First-principles data

compound; symmetry; case; theory; result
anatase (titanium dioxide); -; N_i; HSE06; "(5+/3+) CTL above the VBM 1.58 eV; (5+/3+) CTL below the CBM 2.09 eV; (3+/2+) CTL above the VBM 2.38 eV; (3+/2+) CTL below the CBM 1.29 eV"
Sr7CaPt2O12(10-11) surface; R32, no. 155; O-terminated, with 2 Sr beneath, from the bulk band edges; r2SCAN; E_vac − E_VBM 2.97 eV